- Y3CdAlS7 in P6_3, hexagonal: PET-MAD-S 1.6 (machine-learned potential) G_H 34.40 GPa, E_Hill 86.13 GPa, elastic constant C11 97.69 GPa, elastic constant C12 29.93 GPa, elastic constant C13 40.49 GPa, elastic constant C33 105.6 GPa
- CsRbNaScF6 in P4/nmm, tetragonal: PET-MAD-S 1.6 (machine-learned potential) G_H 23.69 GPa, E_Hill 59.84 GPa, maximum zone-centre vibrational frequency of the computational cell 512.6 cm-1, energy relative to the F-43m ordering -3.948 meV atom⁻¹, Voigt-Reuss-Hill Poisson ratio ν_VRH 0.263, polycrystalline longitudinal elastic wave velocity v_l 4.262 km s⁻¹
- Mn3Co2Ni in Cmmm: PET-OMat-S (machine-learned potential) G_H 80.83 GPa, E_Hill 207.7 GPa
- Nb3AsP2 in Cc, monoclinic: PET-OMat-S (machine-learned potential) G_H 98.74 GPa, E_Hill 249.3 GPa, energy relative to the C2 ordering 2.471 meV atom⁻¹, Voigt-Reuss-Hill Poisson ratio ν_VRH 0.263, polycrystalline longitudinal elastic wave velocity v_l 6.680 km s⁻¹, aggregate shear-wave velocity V_S 3.790 km s⁻¹